First-principles data

DFT (r2SCAN) run on tetragonal NbPt6In (P4/mmm, No. 123) finished: average DOS within approximately ±0.4 eV of the Fermi level = 0.351 states/eV per atom
PBEsol+D3(BJ) run on tetragonal Cs2AgCl7 (010) surface (I4/mmm, No. 139), 11.3 Å thin film (remark: doubtful: it includes the strain energy of another functional's geometry) finished: surface formation energy = 0.23 J m⁻²
DFT (r2SCAN) run on ZrPdIn2 (Cmcm) finished: average volume per atom = 20.3 Å³/atom
DFT (r2SCAN) run on orthorhombic lanthanum monosilicide (Cmcm, No. 63) finished: formation enthalpy = -0.81 eV/atom [measured: LaSi (Pnma): formation enthalpy = -130 kJ/mol (298 K)]
DFT (PBEsol) run on trigonal Na2LiCoH6 (P-3m1, No. 164), neutral Li_Co center, cell size N_atoms = 60 finished: net spin magnetisation per cell = 2 μB, highest spin moment of any atom = 0.268 μB
PET-MAD-S 1.6 (machine-learned potential) run on tetragonal BaAl4 (I4/mmm, No. 139), Si_Al center (5-fold site), (001)-oriented, in-plane biaxial strain of -1.5%, 1 of 20 sites doped finished: substitutional energy = -0.16 eV
AM05 run on tetragonal Ta2Ru3Al (P4/mmm, No. 123) finished: average DOS within approximately ±0.2 eV of the Fermi level = 0.800 states/eV per atom
PET-OMat-S (machine-learned potential) run on cubic CrRh3 (Pm-3m, No. 221), Fe_Cr center, 1/8 substitution finished: substitutional energy = 0.37 eV
SCAN+rVV10 run on triclinic PtInF6 (P-1, No. 2), neutral Li_i center, 32-atom cell, chemical potentials of the pure elements (remark: doubtful: it includes the strain energy of another functional's geometry) finished: formation energy E_f = -3.68 eV
hybrid DFT (HSE06) run on tetragonal ScVAu4 (P4/mmm, No. 123), neutral Vac_V center, 24-atom cell, chemical potentials of the pure elements (remark: doubtful: it includes the strain energy of another functional's geometry) finished: formation energy E_f = 2.02 eV
hybrid DFT (HSE06) run on monoclinic La4GeBiTe2 (P2/m, No. 10), Mo_Bi center, 1/4 substitution finished: substitutional energy = 5.08 eV
DFT (r2SCAN) run on TaPd6Te (P4/mmm) finished: a = 3.970 angstrom, lattice parameter c = 8.200 angstrom
DFT (r2SCAN) run on monoclinic CdSnAsSb (Cc, No. 9) finished: a = 8.994 angstrom, b = 8.996 angstrom, lattice parameter c = 7.641 angstrom, density ρ = 5.631 g/cc, mean nearest-neighbor separation = 2.691 angstrom, angle between the a and c axes of the conventional cell = 125.3 °
rVV10 run on HfSn3S7Te (P3m1), In substituting for Hf, 1 in 4 finished: substitutional energy = 4.01 eV
DFT (r2SCAN) run on CrAu12In3 (P4/mmm), neutral In vacancy (site 1 of 2), 32-atom cell finished: average DOS within approximately ±0.4 eV of the Fermi level = 0.340 states/eV per atom, spin polarization near the Fermi level = -1.59 %, highest spin moment of any atom = 4.030 μB
DFT (PBEsol) run on trigonal RbKZn2P2 (11-20) surface (P-3m1, No. 164), 8.1 Å thin film finished: ionization energy = 3.68 eV